Simulation summary

formula; space group; functional; remark; formation energy per atom [eV per atom]; expt.
mercury zinc telluride (Hg2ZnTe3); Cc; PET-OMAD-S (machine-learned potential); -; -0.22; -
orthorhombic PdSi; -; r²SCAN; -; -0.51; formation enthalpy = -57.8 kJ/mol
In2AlAs3; C2221; rMS-RPBEl; doubtful: it includes the strain energy of another functional's geometry; -0.32; -
hafnium gold gallium nitride (Hf4AuGaN2); P-6m2; HSE06; doubtful: it includes the strain energy of another functional's geometry; -1.15; -